Computed values

AgAuCaMg (F-43m, no. 216) by DFT-LDA → cell volume per atom 19.7 A^3/atom